r2SCAN+SOC predicts that LaGe5 (Immm) has a density of states within about 0.2 eV of the Fermi level of 0.402 states/eV per atom. TM predicts that CdHg3F8 (Pm) has an energy of mixing from HgF2 and CdF2 in the Pnma structure of 1.434 meV/atom. DFT-r2SCAN gives MgAuIn (F-43m) a density of states within about 0.2 eV of the Fermi level of 0.378 states/eV per atom, a mean Fermi velocity of 11.16 10⁵ m/s, a shear modulus (Hill average) of 22.64 GPa, a Young's modulus (Hill average) of 61.65 GPa, an elastic constant C11 of 102.5 GPa and an elastic constant C12 of 60.16 GPa. DFT-r2SCAN predicts that Al5P2As2Sb (I-4m2) (remark: doubtful) has an electron effective mass of 0.44 electron masses. MS-PBEl predicts that RbCrS2 (R3m) has a volume of 22 Å³ per atom. DFT-PBEsol predicts that Mg4LaGa3 (P4/mmm) has a volume of 22 Å³ per atom. optB88-vdW predicts that Pt2Ni4AlGe5 (I4/mmm) has a density of states within about 0.4 eV of the Fermi level of 0.443 states/eV per atom. MACE-MPA-0 (machine-learned potential) predicts that Ni2SnGe3 (Pn-3m) has a transverse speed of sound in a polycrystal of 2.031 km/s and an elastic Debye temperature of 263.6 K. SevenNet-l3i5 (machine-learned potential) predicts that In4AlN2Sb3 (R3m) has a formation energy of 0.1 eV per atom. DFT-r2SCAN predicts that CaMgPH (R-3m) has a computed band gap of 1.6 eV. DFT-HSE06 gives Sc3Au2Zn (P4/mmm) a volume of 19 Å³ per atom. HSE06+D3(BJ) predicts that SiS2F5 (C2/m) has a formation energy of -2.1 eV per atom. DFT-PBEsol gives TaMo5 (Cmmm) (+2% (001) biaxial strain, out-of-plane dimension fixed) (remark: without LO-TO splitting) a highest zone-center phonon of 255 cm⁻¹. r2SCAN+rVV10 predicts that Ir4Ni (R-3m) ((0001) biaxial strain, ε = -2%) has a computed band gap of 0.0 eV. DFT-PBEsol gives Pb2AlTaO6 (P4/mmm) a hole mass (harmonic mean over directions) of 0.459 m_e, a shear modulus (Hill average) of 110.0 GPa, a Young's modulus (Hill average) of 276.7 GPa, an elastic constant C11 of 362.7 GPa and an elastic constant C12 of 111.6 GPa. PBEsol+DMFT predicts that WRu2Ni (P4/mmm) (+2% uniaxial strain along [001], other dimensions held) has a largest lasting moment of a d shell in the paramagnet of 0.116 μB, a largest instantaneous moment of a d shell of 1.536 μB and a mass enhancement of the quasiparticles of 1.225. DFT-r2SCAN gives potassium polonide (I4/mmm) a volume of 49 Å³ per atom. LAK gives NbRh3Ga2 (P4/mmm) a density of states within about 0.2 eV of the Fermi level of 0.307 states/eV per atom. DFT-r2SCAN gives In3GaAl2P4As2 (Cm) a mean distance from Ga to its 4 nearest neighbours of 2.411 Å and a mean distance from In to its 4 nearest neighbours of 2.570 Å. PET-OMat-S (machine-learned potential) predicts that ScIn2N3 (Immm) has a lowest optical phonon at the zone centre (negative if imaginary) of 125.8 cm⁻¹, a mean lattice thermal conductivity at 300 K of 8.803 W/(m K) and a mean lattice thermal conductivity at 300 K with a single isotope of each element of 8.807 W/(m K). vdW-DF predicts that TaWPt6 (P-6m2) has a volume of 16 Å³ per atom. DFT (LDA) gives NaAg3SiSe4 (P-43m) a hole mass (harmonic mean over directions) of 0.610 m_e. TM gives CsK2OI (P4/mmm) (remark: doubtful: the cell and its end members may not have kept one structure) an energy of mixing from K3OI and Cs3OI in the Pm-3m structure of 28.72 meV/atom. DFT-HSE06 predicts that SrMgGaGe2 (I-4m2) has a volume of 23 Å³ per atom.